Sc3NiC4 (Immm): calculated and measured properties

Band gap: calculated: PW91 0.00 eV; LAK 0.00 eV; r²SCAN+rVV10 0.00 eV; GGA-PBEsol 0.00 eV; HSE 0.00 eV; optB86b-vdW 0.00 eV; DFT-LDA 0.00 eV; BEEF-vdW 0.00 eV; MS-B86bl 0.00 eV; GGA-PBE 0.00 eV; WC 0.00 eV; r²SCAN 0.00 eV | lab: 0 eV (a metal, no gap)